Task: estimate the r2SCAN result for Si-site-doped SiGe (F-43m) with 3.7×10²⁰ Ga atoms per cm³ (1.56% of that sublattice) (ordered alloy, neutral dopants in a periodic supercell, undoped r2SCAN lattice parameters, without SOC) (remark: the same calculation in HSE06 missed its lab check).
Answer: optical effective mass m*_opt (undoped host, rigid bands, same hole concentration) 0.298 m₀ and unscreened free-carrier plasma energy from rigid emptying of the undoped host's valence bands to the same hole concentration 1.30 eV

Task: estimate the TASK on r2SCAN geometries result for heavily bismuth-doped 3C-SiC (F-43m, doping concentration 1.8×10²¹ cm⁻³, 3.7% Si-site substitution) (periodically repeated neutral dopants, lattice constants fixed at the undoped r2SCAN values, no SOC) (remark: the same calculation in HSE06 missed its lab check).
Answer: Drude effective mass of the dopant-free host with as many conduction electrons, modelled with rigid bands 0.356 m₀ and unscreened plasma energy of the undoped host in the rigid-band approximation at the same electron concentration 2.63 eV

Q: What does HSE06 on r2SCAN geometries give for B-doped 4H-SiC (P6₃mc, 1.56% of Si sites substituted, 7.6×10²⁰ cm⁻³) (ordered neutral h-site dopants, 4 C neighbors, undoped-host lattice (r2SCAN), site sym. 3m, w/o SOC) (remark: this method missed its lab check; another form is close in energy, and other methods may prefer it)?
A: The optical effective mass m*_opt (undoped host, rigid bands, same hole concentration) is 1.06 m₀ and the unscreened free-carrier plasma energy from rigid emptying of the undoped host's valence bands to the same hole concentration is 0.993 eV.

Task: estimate the TASK on r2SCAN geometries result for Si3Ge (space group P-4m2) with 4.17% of the Si atoms replaced by Ga (1.5×10²¹ cm⁻³) (ordered alloy, periodic array of neutral dopants, site beside 2 Si and 2 Ge, at the undoped r2SCAN lattice, site symmetry mm2, no spin-orbit coupling) (remark: the same calculation in HSE06 missed its lab check; another form is close in energy, and other methods may prefer it).
Answer: optical effective mass m*_opt (undoped host, rigid bands, same hole concentration) 0.344 m₀ and unscreened free-carrier plasma energy from rigid emptying of the undoped host's valence bands to the same hole concentration 2.46 eV